Computed values

Calculations on K2CdGeSeS3 (space group Cm, monoclinic) with hybrid DFT (HSE06) (remark: doubtful) yield an electron band mass of 0.29 mₑ. Calculations on PbGeI4 (space group C2/m, monoclinic) with r2SCAN+rVV10 yield an electron band mass of 0.34 mₑ. With rVV10, we obtain for B4Te3SeS4 (space group P1, triclinic) an electron band mass of 0.23 mₑ. With mTASK, we obtain for ordered CdAs0.75P1.25 (space group P1, triclinic) an electron band mass of 0.66 mₑ. With mBEEF, we obtain for Hf3S5Te (space group P31m, trigonal) an electron band mass of 0.60 mₑ. Calculations on K2PdS2 (space group Cmc21) with TASK (remark: doubtful) yield an electron band mass of 1.01 mₑ. With DFT (PBEsol), we obtain for Ga5As3Se3 (space group Pmm2, orthorhombic) an electron band mass of 0.07 mₑ. With DFT (r2SCAN), we obtain for Cu2HfS3 (space group P21/m) (remark: doubtful) an electron band mass of 1.00 mₑ.